Within r2SCAN meta-GGA, Cu₂GaNi₂Zr (Imm2) ((001) in-plane biaxial strain of +1%, no out-of-plane cell relaxation) is found to have a mean distance to the nearest neighbour of 2.531 Å, a shortest distance from Ga to its first shell of neighbours of 2.784 Å and a longest distance from Ga to its first shell of neighbours of 3.015 Å. GaSSi (R3̄m) (cell parameters taken from GaGeS) was studied in rev-vdW-DF2, where its mean distance to the nearest neighbour equals 2.385 Å and its mean distance from the Si site to its 4 nearest neighbours equals 2.357 Å. Hf2NbSi (P4/mmm) (on the lattice of Hf2NbGa) was studied in r2SCAN meta-GGA, where its mean distance to the nearest neighbour equals 2.900 Å and its mean distance from the Si site to its 14 nearest neighbours equals 3.089 Å. Within r2SCAN meta-GGA, InGaAlP3 (C2221) (on the lattice of InGaAlAs3) is found to have a mean distance to the nearest neighbour of 2.488 Å and a mean distance from the P site to its 4 nearest neighbours of 2.519 Å. Within HSE06 hybrid DFT, NNbO₂Sr (P4mm) (cell parameters taken from BaNbNO₂) is found to have a mean distance to the nearest neighbour of 2.062 Å and a mean distance from the Sr site to its 12 nearest neighbours of 2.995 Å. Ag₃Mg₂Ni (R3̄m) (cell parameters taken from Mg₂NiCu₃) was studied in r2SCAN meta-GGA, where its mean distance to the nearest neighbour equals 2.569 Å and its mean distance from the Ag site to its 6 nearest neighbours equals 2.436 Å. Within r2SCAN+D3(BJ), In4Se5S (Cm) (+2.4% uniaxial strain along [010], other dimensions held) is found to have a mean distance to the nearest neighbour of 2.608 Å, a shortest distance from Se to its first shell of neighbours of 2.624 Å and a longest distance from Se to its first shell of neighbours of 2.837 Å. CsF₆GaZn (P312) (cell parameters taken from CsZnAlF₆) was studied in r2SCAN meta-GGA, where its mean distance to the nearest neighbour equals 2.022 Å and its mean distance from the Ga site to its 6 nearest neighbours equals 1.894 Å.